DFT results

We ran LAK on r2SCAN geometries on a Zn atom (bonded to 4 O; 3.49 Å from the defect) at an O vacancy holding one H (charge +1; as H on metal; the missing O was bonded to 2 In, 1 Ga and 1 Zn; nearest metals Ga at 1.7 Å, Zn at 2.0 Å, In at 2.6 Å, In at 2.9 Å and Ga at 3.2 Å) in amorphous InGaZnO4 of low density (5.53 g/cm³) (remark: such values missed their lab check; a learned potential made the glass) and found that its quadrupole coupling C_Q of ⁶⁷Zn is 22.6 MHz.